First-principles data

Formula, Space group, Functional, Theoretical Eg [eV]
CuFeBr4, I-4, r2SCAN+U+rVV10, 1.08
TiAsTe, Immm, HSE06 hybrid DFT, 0.00